Calculated properties

With r2SCAN+rVV10, we obtain for a single Na adatom on Si(100)-(2×1):Cl (1 Cl per Si dimer atom) (remark: this method missed its lab check on metal adatoms; may depend on the cell and k-mesh) a ΔE_ads from the free atom (negative = exothermic) of -2.379 eV.
Calculations on a Ga atom (with a share of the trapped electrons; neighbours O at 1.87, 1.93 and 2.00 Å; nearest metal In at 2.74 Å; 2.22 Å from the defect) at an O vacancy holding one H (charge -1; as H on metal; the missing O was bonded to 1 In, 1 Ga and 2 Zn; nearest metals In at 2.0 Å, Zn at 2.0 Å, Zn at 2.1 Å, Ga at 2.2 Å and Zn at 3.4 Å) in a-InGaZnO (In:Ga:Zn = 1:1:2) with LAK on r2SCAN geometries (remark: such values missed their lab check; a learned potential made the glass; metals trap two of the electrons, and in HSE06 such forms are almost never as stable as charge +1) yield a ⁷¹Ga quadrupole coupling constant (C_Q) of 28.3 MHz and an EFG asymmetry parameter η of 0.48.
With RPBE-D3//r2SCAN+rVV10, we obtain for MeOH adsorbed on Ge(100)-(2×1), with one SH and one H on each dimer, and every SH on the same side of the row (molecular adsorption, coverage 0.78 nm⁻²) (remark: not checked against measurements) an E_ads (negative for stable adsorption) of -0.45 eV.
Calculations on a C atom (bonded to H and 2 C; one of 5 alike) of intact adsorbed aniline on pristine Cu2O(111) (0.81 nm⁻² coverage) with PBEsol ΔSCF on r2SCAN+rVV10 geometries (remark: not checked against measurements; another termination may be more stable; the surface is metastable, as it has a lower form; includes a rearrangement of the slab; less sure, as electrons probably drifted into a level that the hole pulls down) yield a carbon 1s core-level binding-energy shift relative to C bonded to H and 2 C in gaseous aniline, a mean over 5 such atoms of -0.08 eV.
Calculations on CCHCHCHCO(a) → CHCHCHC(a) + CO(a) on the iridium (100) surface with RPBE//rev-vdW-DF2 (remark: not checked against measurements) yield a reaction energy relative to isolated adsorbed species, without coadsorbate interactions of -1.16 eV.
Calculations on Al_4 on β-Si3N4(10-10) (4.5 NH2 nm⁻² and 4.5 NH nm⁻²) (before reaction with the surface) with r2SCAN+rVV10 (remark: this method missed its lab check; may include a change of the surface itself) yield a heaped or upright form energy, taken relative to the flat-lying form of 0.50 eV.
With B2GP-PLYP-D3(BJ)//ωB97X-D3(BJ), we obtain for the gas-phase ion-pair formation e⁻ + W(CO)5(py) → W(CO)5⁻ + pyridine⁺ + e⁻ (py: pyridine) (remark: not checked against measurements) a thermodynamic threshold (T = 0 K) of 8.81 eV.
Calculations on polar Pca2₁ Hf0.5Zr0.5O2 with cation-site Y and anion-site F fractions of 3.12% and 1.56% respectively (stress-free, Zr16Hf15YO63F SQS supercell, one configuration) with r2SCAN+rVV10 yield a mass density ρ of 8.087 g cm⁻³ and an effective polar vibrational mode frequency of 307 1/cm.
Calculations on the reactant complex of the gas-phase abstraction Ru(PhEt)(chd) + F → Ru(cyclo[CH2CHCHCHCHCH])(PhEt) + HF (doublet; PhEt: ethylbenzene, chd: 1,3-cyclohexadiene) with PBE0-D3(BJ)//ωB97X-D3(BJ) (remark: not checked against measurements) yield an enthalpy minus the summed enthalpies of the isolated reactants, all at 298 K of -232.7 kJ mol⁻¹.
Calculations on Al-doped tetragonal (P42/nmc) Hf0.25Zr0.75O2 with Al on 12.5% of cation sites and compensating vacancies on 3.12% of O sites (stress-free, Zr21Hf7Al4O62 SQS supercell, one configuration) with PBEsol (remark: the same calculation in r2SCAN+rVV10 missed its lab check; the tetragonal cell is distorted, and is tetragonal only on average) yield a one third of the trace of the static dielectric tensor at fixed strain of 27.1, a minimum principal value of the static relative permittivity tensor at fixed strain of 22.6, a middle principal static relative permittivity at fixed strain of 27.8 and a largest eigenvalue of the static dielectric tensor at fixed strain of 30.8.
Calculations on copper at the indium position in cubic InP (No. 216) (net magnetization 1 μB (q = -1), 0 μB (q = -2)) with r2SCAN yield an offset ΔQ of the potential energy curve minima for charge states -1 and -2 of 1.84 amu^½ Å and a maximum atomic displacement between charge states -1 and -2 of 0.06 Å.
Calculations on an H atom (of a hydroxyl; nearest O at 0.972 and 1.85 Å; its O has Zn at 1.87 Å (which has 4 O), Zn at 1.93 Å (4 O)) at interstitial H (charge +1; as a hydroxyl; nearest metals Zn at 2.4 Å, Zn at 2.5 Å, Ga at 2.6 Å, Zn at 2.7 Å and Ga at 3.4 Å) in non-crystalline Ga-Zn oxide of metal composition Ga:Zn = 1:2 with HSE06 on r2SCAN geometries (remark: such values missed their lab check, which had only other elements; a learned potential made the glass; includes a lasting rearrangement of the glass) yield a C_Q (e²qQ/h) of ²H of 0.268 MHz and an EFG asymmetry parameter η of 0.06.
Calculations on AlF3(pyridine) → AlF2(pyridine) + F• (gas phase) (py: pyridine) with CCSD(T)//ωB97X-D3(BJ) (remark: not checked against measurements) yield a bond strength (BDE, 0 K) of 7.20 eV.
Calculations on aqueous-phase scission of the aluminum–phosphorus bond in AlCl2(H2O)-PH2 (a molecular model for AlP) by H3PO4 (3 additional explicit water molecules, 1 M etchant, pathway in which the metal first binds the incoming group) with r2SCAN-D4/SMD//B3LYP-D4 (remark: this method missed its lab check; includes the metal's uptake of water; the metal may hold too few waters) yield a relative Gibbs energy of the post-reaction complex (25 °C, separated reactants as zero) of -114.6 kJ mol⁻¹.
Calculations on interstitial H close to the interface of Al2O3 on the In-terminated (001) surface of InAs (4.5 Å into the amorphous Al2O3 from interface 2, the lower cation-terminated (001) face of InAs against Al2O3, bonded to 1 O at charge +1, bonded to 2 Al at charge -1) with HISS (remark: one site in one model; shallow levels aren't counted; includes a wider rearrangement of the stack) yield a charge state stable throughout the band gap of InAs of 1 e.
With HSE06, we obtain for substitutional N on an O site near the amorphous HfO2/amorphous InGaZn4O7 interface (site in the amorphous InGaZn4O7 film, 4.0 Å off interface 2, bonds to 1 gallium and 2 zinc) (remark: one site in one model; this method missed its lab check) an isotropic N-14 hyperfine coupling constant of the atom with the largest spin density, charge state 0 of 29.2 MHz.
Calculations on polar o-Hf0.5Zr0.5O2 co-doped on the cation sublattice with Y (6.25%) and P (6.25%) (zero external stress, one Hf14Zr14Y2P2O64 SQS supercell, one domain, index 1 for the long axis and 3 for the polar axis, pointing along P relative to fluorite) with r2SCAN+rVV10 (remark: not checked against measurements; functionals disagree widely) yield a piezoelectric coefficient d33 of 0.0 pm/V and a piezoelectric strain coefficient d33,f of a laterally clamped film, along c of -2.30 pm/V.
With harmonic transition-state theory on rev-vdW-DF2, we obtain for the dissociation of adsorbed SiI2OCH(CH3)2 into adsorbed SiIOCH(CH3)2 and I on Si/Ti-terminated C54 TiSi2(131) (a < b < c setting) (remark: this method missed its lab check on barriers) a lg(k_fwd/s⁻¹) at 200 °C of 12.3, a lg(k_fwd/s⁻¹) at 300 °C of 12.3, a lg(k_fwd/s⁻¹) at 400 °C of 12.3 and a lg(k_rev/s⁻¹) at 300 °C, site-normalised, unit coverages of 2.5.
Calculations on CH3CH2O on the Ru(0001) surface at a cod precoverage of 1.3 molecules nm⁻² (1.59 nm² cell, cod: 1,5-cyclooctadiene) with optB88-vdW//rev-vdW-DF2 (remark: the same calculation in rev-vdW-DF2 missed its lab check on clean surfaces; the clean surface's cell may differ in width) yield a change in adsorption energy relative to the clean surface (positive = weaker binding) of 0.14 eV.
With r2SCAN, we obtain for an O atom (bonded to 1 In, 1 Ga and 2 Zn; 3.87 Å from the defect) at an O vacancy holding one H (charge -1; as H on metal; the missing O was bonded to 1 In, 1 Ga and 1 Zn; nearest metals Ga at 1.8 Å, Zn at 1.9 Å, Zn at 2.5 Å, In at 2.7 Å and Ga at 3.6 Å) in a-InGaZnO (In:Ga:Zn = 2:1:2) (remark: such values missed their lab check; a learned potential made the glass; it may ionize in a larger cell; metals trap two of the electrons, and in HSE06 such forms are almost never as stable as charge +1) a ¹⁷O C_Q of 1.57 MHz and an EFG asymmetry parameter η of 0.69.
With rev-vdW-DF2, we obtain for a bilayer of MoSSe (Se-Mo-S from the bottom) on MoSSe (S-Mo-Se from the bottom) in AbA AbA stacking (compressive normal stress of 4 GPa across the layers, letters run bottom to top, capital letters denote anions) (remark: not checked against measurements; sensitive to the choice of valence shells) an enthalpy relative to AbA BcB stacking of 195.42 meV per unit cell and an interlayer distance between facing atomic planes of 3.430 Å.
With r2SCAN-D4/SMD//B3LYP-D4 with no outer waters, we obtain for the aqueous conversion of [Sr(C2H4NO2)(OH)(H2O)6] (distorted dodecahedral, singlet, ligand bound by 1 carboxyl O) to [Sr(C2H4NO2)(OH)(H2O)4] (octahedral, singlet, ligand bound by 1 carboxyl O) (balanced by liquid water; ligand, in any protonation state: glycinate) (remark: not checked against measurements) a standard Gibbs energy difference (products − reactants) at 25 °C of 13.7 kJ mol⁻¹.
Calculations on GaSb:Cd (F-43m, N_Cd = 5.5×10²⁰ cm⁻³, 3.12% of Ga sites) (periodic impurity array (q = 0), undoped r2SCAN+rVV10 latt. params., w/o SOC) with LAK on r2SCAN geometries (remark: the same calculation in HSE06 missed its lab check) yield a theoretical band-gap change ΔE_g for jellium hole doping of the pure host to the same carrier concentration of -0.005 eV, an upward shift of the absorption onset energy (pristine host, same hole density, uniform neutralising background) of 0.466 eV, an optical mass of the pristine host at the same hole density with compensating jellium of 0.326 m₀ and an unscreened intraband plasma energy ħω_p of the undoped host cell charged with an equal number of holes in jellium of 1.52 eV.
With transition-state theory on PBEsol, we obtain for an isolated Au adatom at the B-type step (triangular microfacet) on Ti(0001) (remark: the same calculation in r2SCAN+rVV10 missed its lab check on barriers) a hopping rate per path along the step edge, at its foot, at 25 °C of 7e+08 s⁻¹, a hopping rate per path along the step edge, at its foot, at 100 °C of 3e+09 s⁻¹, a hopping rate per path along the step edge, at its foot, at 250 °C of 1.6e+10 s⁻¹ and a hopping rate per path along the step edge, at its foot, at 400 °C of 4e+10 s⁻¹.